When Bi3ScSe6 (#148) is calculated with DFT-HSE06, the calculated electronic band gap is 1.76 eV.
When 1T-zirconium disulfide is calculated with r2SCAN+D4, the volume per atom is 23.2 Å³ per atom.
We ran r2SCAN+rVV10 on Cs2Ce2Te5 (#64) and found that its incompressibility is 29 GPa.
When Ni5Zn2Sb (I4/mmm) is calculated with DFT-r2SCAN, the intermediate-to-maximum principal plasma frequency ratio is 0.85, the flat-surface solar absorptance is 39 %, the T_vis (daylight, 10 nm thick film) is 32 %, the negative of the ratio of the real to the imaginary part of the permittivity at 633 nm is 0.50, the reflectance R at λ = 633 nm is 62 % and the difference in %R between polarizations (λ = 633 nm) is 8 points.
We ran r2SCAN+rVV10 on SrLaTe2 (#166) and found that its density is 5.71 g/cm³, its energy above the convex hull of competing phases is 41 meV per atom, its cohesive energy (E_coh) is 4.70 eV/atom and its electronic density of states at the Fermi level N(EF) is 0.49 per eV per atom.
When HfSe5 (#63) is calculated with r2SCAN+rVV10, the density is 6.10 g/cm³, the energy above the convex hull of competing phases is 29 meV per atom, the cohesive energy (E_coh) is 4.12 eV/atom and the electronic density of states at the Fermi level N(EF) is 0.00 per eV per atom.
When chromium gallium carbide (#194) is calculated with G0W0@r2SCAN, the G0W0 quasiparticle lifetime of electrons 2 eV above the Fermi level is 4.9 fs, the electron inelastic mean free path λ at 2 eV in the G0W0 approximation is 0.9 nm, the electron inelastic mean free path λ at 5 eV in the G0W0 approximation is 0.5 nm, the G0W0 quasiparticle lifetime of holes 2 eV below the Fermi level is 4.4 fs and the hole IMFP at 2 eV (G0W0) is 1.0 nm.
When NH4Cu(HSeO3)2Cl (#19) is calculated with r2SCAN+U, the E_form is -0.84 eV/atom.
We ran DFT-HSE06 on SrZrGeO5 (C2/c) and found that its calculated electronic band gap is 5.49 eV.
When LiMnTiO4 (#15) is calculated with r2SCAN+U, the density is 3.89 g/cm³ and the energy above the convex hull of competing phases is 26 meV per atom.
When AlGeTe3 (#162) (temperature: 600, carriers: electrons, doping: 19) is calculated with DFT-r2SCAN, the thermoelectric power factor (PF) anisotropy ratio, best/worst axis, with electron doping optimised for the best axis (AMSET, T = 600 K) is 2.7, the maximum figure of merit zT under electron doping at 600 K using an assumed lattice thermal conductivity is 1.16, the CBM deformation potential E_def is 2.9 eV and the ε∞ (AMSET input) is 10.5.
We ran phonons alone in r2SCAN, at 300 K on Heusler LiNi2Ge and found that its electron mean free path λ at room temperature (r2SCAN) is 10.1 nm.
When LaMo2O6 (#4) is calculated with r2SCAN+U, with HSE06's ε∞, the highest Γ-point phonon frequency including LO–TO splitting is 756 1/cm and the highest principal index of refraction is 2.41.
When the (201) surface of Ba2NdAlO5 (P21) is calculated with DFT-r2SCAN (remark: 4f levels left out), the valence band maximum below the vacuum level is 3.84 eV.
We ran DFT-r2SCAN on Sc2MgCu3 (#164) and found that its shear modulus is 43 GPa and its E is 111 GPa.
When the (0001) surface of Ac4N3 (#166) is calculated with DFT-r2SCAN, the surface energy per unit area is 0.57 J/m^2.